{"compound": "low-density a-InGaZnO4 model with ρ = 5.24 g·cm⁻³", "system": "H atom (of a hydroxyl; nearest O at 0.967 and 2.33 Å; its O has Zn at 1.96 Å (which has 4 O), Zn at 2.01 Å (4 O)) at interstitial H (charge -1; as a hydroxyl; nearest metals Zn at 2.4 Å, Zn at 2.4 Å, Ga at 2.7 Å, In at 3.0 Å and Zn at 3.4 Å)", "method": "r2SCAN", "remark": "such values missed their lab check, which had only other elements; a learned potential made the glass; metals trap two of the electrons, and in HSE06 such forms are almost never as stable as charge +1; includes a lasting rearrangement of the glass", "nuclear quadrupole coupling constant C_Q of ²H [MHz]": 0.300, "quadrupolar asymmetry parameter η_Q": 0.03}
{"compound": "methylated amorphous SiO2 (a model of SiOCH), with 2.8 Si-CH3 and 1.4 OH per nm²", "system": "MoCl5 adsorbed on a full inhibitor layer of butylphosphonic acid (bound by BuPO3H2 + OH* → PC4H10O3* + H2O; 0.7 per nm²), 1.45 nm² cell", "method": "transition-state theory on optB88-vdW//r²SCAN+rVV10", "remark": "not checked against measurements; one patch of a glass that a learned potential made; the slab may have a lower form; with estimated vibrations", "Arrhenius activation energy for molecular desorption (400 °C) [eV]": 1.42, "base-10 logarithm of the rate constant for desorption of the intact molecule in s⁻¹ at 250 °C": 4.1, "base-10 logarithm of the rate constant for desorption of the intact molecule in s⁻¹ at 400 °C": 7.1, "base-10 logarithm of the rate constant for desorption of the intact molecule in s⁻¹ at 550 °C": 9.1}
{"compound": "Si (silicon)", "system": "defect pair of substitutional Ga and substitutional Ga, charge -1, spin 1/2, about D3d symmetry, nucleus: Si with 4 Si at 2.35 to 2.36 Å, 5.87 Å from the atom with the most spin, mean of 6 alike", "method": "HSE06", "remark": "the isotropic part lacks core polarization", "²⁹Si principal hyperfine coupling constant (smallest in magnitude) [MHz]": -5.93, "intermediate-magnitude principal value of the ²⁹Si hyperfine tensor [MHz]": -6.20, "²⁹Si HF tensor principal value A_ii (largest in magnitude) [MHz]": -10.8}
{"compound": "a free-standing (011) film of 5 cation layers cut from non-polar orthorhombic (Pbcn) HfO2", "system": "indexed on a 4.9 × 5.7 × 5.2 Å cell, bare", "method": "r²SCAN on r²SCAN+rVV10 geometries", "remark": "not checked against measurements; it may have no barrier to the lower form; only metastable", "surface energy (mean of both faces) [J/m2]": 1.9, "relative energy with the bulk monoclinic (P21/c) phase set to zero [meV per cation]": 998.1, "absolute electrostatic potential energy difference between the vacuum regions on either side of the slab [eV]": 0.01}
{"compound": "calcium–cesium neutral-atom pair in isolation", "system": "lowest electronic state found, classical scattering, repulsive part of the potential, vs. center-of-mass energy", "method": "scalar-relativistic MP2", "remark": "not checked against measurements; less sure, as one determinant describes the pair poorly", "MTCS at 100 eV [Å²]": 5.31, "MTCS at 300 eV [Å²]": 3.06, "MTCS at 1000 eV [Å²]": 1.49, "MTCS at 3000 eV [Å²]": 0.740}
{"compound": "Cl in place of one Ru atom 0.7 Å below the Ru(10-10) surface", "system": "Cl relaxes off the site", "method": "r²SCAN+rVV10 on rescaled rev-vdW-DF2 geometries", "remark": "the same calculation in rev-vdW-DF2 missed its lab check on pure metals", "substitutional formation energy E_f (μ_Cl from gaseous HCl minus 1/2 H2, μ_Ru from bulk solid Ru) [eV]": -0.29, "segregation energy relative to the equivalent site 4.6 Å below the surface (negative if this site is favored) [eV]": -4.93}
{"compound": "clean molybdenum (110) surface", "system": "ordered monolayer of the phosphonic acid C6H7O3P (R-PO(OH)2 → RPO3* + H2, R = phenyl)", "method": "r²SCAN+rVV10 on rev-vdW-DF2 geometries", "remark": "this kind of calculation missed its lab check", "most favourable monolayer density in terms of energy per molecule (of 3.58, 4.09 and 4.77) [molecules/nm²]": 3.58}
{"compound": "hydrogenated amorphous silicon carbonitride (SiCN:H) with 21% H (modelled as Si46N32C26H28)", "system": "one NH3 molecule, at one cell's bottleneck, in a ring of 11 Si, 5 C and 6 N atoms, centred 1.79 Å from the nearest atom of the undisturbed glass, closest contact H to N 1.85 Å", "method": "r²SCAN+rVV10", "remark": "not checked against measurements; the glass is a bond-switching model; for the intact gas, which may also react with the glass", "permeation barrier (highest point on the lowest-barrier path through the glass, relative to the free gas) [eV]": 0.40, "permeation-barrier zero-point correction ΔE_ZPE [eV]": 0.09}
{"compound": "Al2O3 (alumina)", "space_group": "R-3c", "system": "corundum prototype, [0001] tensile test, uniaxial stress state", "method": "r2SCAN", "min. phonon freq. (10% tensile strain, small-supercell q-points, excl. Γ acoustic modes, imaginary if < 0) [THz]": 5.51, "min. phonon freq. (12.5% tensile strain, small-supercell q-points, excl. Γ acoustic modes, imaginary if < 0) [THz]": 5.02}